r2SCAN, averaged at 300 K gives Y2Se3Br [Immm] a mean hole effective mass m_h* of 0.50 m_0. hybrid DFT (HSE06) gives Sc2CI2 [R-3m] a calculated min. direct gap of 1.08 eV. r2SCAN+rVV10 predicts that NbS2Cl2 [Cm] has an electron effective mass m* of 0.81 m_0. r2SCAN+rVV10 predicts that SrSn2Se3 [P-3m1] has a calculated electronic band gap of 0.6 eV. HSE06+D3 predicts that HfPI [Pmmn] has a calculated min. direct gap of 0.89 eV, a volumetric mass density of 6.89 g/cc and a decomposition energy ΔE_d (compound minus competing phases) of 182 meV atom⁻¹. r2SCAN+rVV10 predicts that γ-GeSe [P6_3mc] has a net spin moment of 0.0 Bohr magnetons per atom. DFT (r2SCAN) gives KLaS2 [R-3m] a static ε_r of 12. HSE06, on the structure from r2SCAN, of the electrons alone, at long wavelengths predicts that CsTaO3 [Pm-3m] has a refractive index n (HSE06) of 2.287 and a Δn (HSE06) of 0.000.